Simulation summary

At the DFT-PBE level, Co₂Ti₄Ge₅ (space group No. 72) shows a lattice constant a of 7.797 Å, a lattice constant b of 16.24 Å and a lattice constant c of 5.114 Å.
According to PW91, Ge₃Zr₂HfO₉ (space group No. 164) (remark: doubtful: it includes the strain energy of another functional's geometry) has a formation energy of -2.37 eV/atom.
At the DFT-PBEsol level, M-type LuTaO4 (space group C2/c) shows a density of 9.882 g/cm³, a mean distance to the nearest neighbour of 1.960 Å, a lattice constant a of 6.883 Å, a lattice constant b of 10.80 Å, a lattice constant c of 5.017 Å and a β of the conventional cell of 130.8 °. Experimentally, LuTaO4 (phase not stated) has a density of 9.75 g/cm³.
At the PBE+D3(BJ) level, PbCd₂I₆ (space group No. 160) shows a mean electron effective mass of 0.45 m_e.